Simulation summary

Within DFT-LDA, wurtzite Ga0.75Sc0.25N with B on 16.7% of the cation sites (stress-free, one quasi-random Ga28Sc12B8N48 cell, single domain) (remark: the same calculation in r2SCAN+rVV10 missed its lab check) is found to have a d33 of 9.8 pm/V, a d31 of -4.2 pm/V, a d15 of -3.2 pm/V and a d33,f of a substrate-clamped film along the c axis of 5.75 pm/V.